Computed values

When MgCd2ZnO4 (#74) is calculated with r2SCANh, the computed Eg is 1.82 eV.
When K4NaInS4 (#23) is calculated with r2SCAN+rVV10, the magnetic moment is 0.00 μB per atom.